DFT results

| crystal | symmetry | case | theory | remark | result |
|---|---|---|---|---|---|
| Si substituting for Co at the Σ9 (221)[1-10] symmetric tilt grain boundary in fluorite CoSi2 | - | 0.79 solute atoms per nm² | r²SCAN + Landauer transport | this method missed its lab check on pure metals' clean boundaries; may not be converged | specific resistance added to the clean boundary's -0.14 fΩ m²; specific resistance 1.85 fΩ m²; mean electron reflection probability 60.0 %; Landauer conductance per area 0.3252 ×10¹⁵ S/m² |
| free-standing (010) slab of monoclinic (P21/c) Hf₀.₅Zr₀.₅O₂ with 6 cation layers | - | Hf and Zr in alternate planes, with 1 × (O replaced by 2 F) on each face per 27 Å² cell | r²SCAN+rVV10 | not checked against measurements | mean cation Bader charge in cation layer 1 (counted from the face with the higher vacuum level) 2.68 e; mean cation Bader charge in cation layer 2 (counted from the face with the higher vacuum level) 2.66 e; mean cation Bader charge in cation layer 3 (counted from the face with the higher vacuum level) 2.66 e; mean cation Bader charge in cation layer 4 (counted from the face with the higher vacuum level) 2.66 e; mean cation Bader charge in cation layer 5 (counted from the face with the higher vacuum level) 2.66 e; mean cation Bader charge in cation layer 6 (counted from the face with the higher vacuum level) 2.68 e |
| single gas-phase pair of neutral O and Au atoms | - | lowest electronic state found, relative to the separate atoms | scalar-relativistic Hartree-Fock | not checked against measurements | interaction energy (1.1 Å apart) 38.75 eV; interaction energy (1.2 Å apart) 23.13 eV; interaction energy (1.3 Å apart) 13.55 eV; interaction energy (1.4 Å apart) 7.775 eV; interaction energy (1.5 Å apart) 4.317 eV; interaction energy (1.6 Å apart) 2.247 eV |
| antiparallel bilayer HfS₂ sliding from AbC AcB to AbC BaC stacking | - | at +4% biaxial strain, sites lettered from the bottom, anions in capitals | LDA | not checked against measurements | 2D elastic constant C11 of one layer 67.9 N/m; 2D elastic constant C12 of one layer 6.1 N/m |
| binding of C₂H₄O₂ to [VO(OH)₃] in water to give [VO(C₂H₃O₂)(OH)₂(H₂O)] | - | ligand, in any protonation state: acetate | ωB97M-V/SMD//B3LYP-D4 with no outer waters | not checked against measurements, and ωB97M-V/SMD's mean absolute error on binding constants is 8.1 log units | log10 of the equilibrium constant at 25 °C -3.7; standard Gibbs energy of reaction at 25 °C 21.0 kJ/mol |
| glassy In₂O₃ | - | H atom (neighbours In at 1.79 Å (which has 5 O), In at 1.86 Å (4 O); nearest O at 2.31 and 2.59 Å) at interstitial H (charge -1; as H on metal; nearest metals In at 1.8 Å, In at 1.9 Å, In at 2.8 Å, In at 2.9 Å and In at 3.5 Å) | HSE06 on r²SCAN geometries | such values missed their lab check, which had only other elements; a learned potential made the glass; usually not the lowest form at this charge | quadrupole coupling C_Q of ²H 0.081 MHz; field-gradient asymmetry η 0.14 |
| a-SiO₂ slab with 4.1 surface OH per nm² | - | reaction [C4H9O3P]H* + RuCp2 → [C4H9O3P]Ru(C5H5)* + CpH (RuCp2 = bis(cyclopentadienyl)ruthenium) at a full inhibitor layer of butylphosphonic acid (bound by BuPO3H2 + OH* → PC4H10O3* + H2O; 3.4 per nm²), less one molecule per cell,, 1.45 nm² cell, gas at 10 Pa | transition-state theory on HSE06-D3(BJ)//r²SCAN+rVV10 | not checked against measurements; one patch of a glass that a learned potential made; the slab has a lower form; with estimated vibrations | Arrhenius activation energy of the reaction from the adsorbed state (250 °C) 2.30 eV; log10 of the rate constant of the reaction from the adsorbed state in s⁻¹ (250 °C) -10.6; log10 of the reverse rate constant in s⁻¹ (250 °C) 2.2; Arrhenius activation energy of desorption of the gaseous product (250 °C) 1.41 eV; log10 of the rate constant of desorption of the gaseous product in s⁻¹ (250 °C) 4.4; log10 of the reaction probability per collision (250 °C) -18.5 |
| gas-phase dissociative electron attachment e⁻ + HfCl4(NHMe2) → HfCl3(NHMe2) + Cl⁻ | - | - | PBE0-D3(BJ)//ωB97X-D3(BJ) | not checked against measurements | thermochemical threshold energy at 0 K 1.54 eV |
| wurtzite AlN | P6₃mc | Be at the Al position, charge -1, no free-carrier scattering, 1e20 defects/cm³, 300 K, relaxation-time approximation | HSE06 (partly with r²SCAN force constants) + T-matrix and Boltzmann transport | the same calculation in r2SCAN missed its lab check on dopants that give free carriers; the defect's scattering is probably a little low | phonon frequency (below which 50% of the heat is carried) 4.3 THz; phonon mean free path (below which 50% of the heat is carried) 410 nm |
| amorphous Al2O3 with 7.2 OH per nm² | - | reaction O-H* + SiPh(OMe)3 → O-SiPh(OMe)2* + MeOH (SiPh(OMe)3 = trimethoxy(phenyl)silane), 2.22 nm² cell | HSE06-D3(BJ)//r²SCAN+rVV10 | r2SCAN+rVV10 missed its lab check on barriers; a higher saddle may lie on the way; a lower path may exist; an unconfirmed saddle; one patch of a glass that a learned potential made; the saddle may be that of another motion; the slab has a lower form | activation barrier (from the adsorbed state) 0.23 eV; transition-state energy (relative to the separated reactants) -1.47 eV |
| CH₂NCC on the mixed nickel/silicon-terminated NiSi (111) surface | - | - | RPBE//rev-vdW-DF2 | the same calculation in rev-vdW-DF2 missed its lab check | formation energy (against CH4(g), NH3(g) and H2(g)) 6.03 eV |
| Al vacancy on Al/Lu-terminated C15 Al2Lu(110) | - | ideal cut, lowest-energy termination | RPBE | not checked against measurements; its lowest form is Al vacancy plus Al on Lu's site plus Lu on Al's site; this ideal face wouldn't be stable in equilibrium | effective formation energy (against the bulk, stoichiometric crystal at 300 °C) 0.69 eV |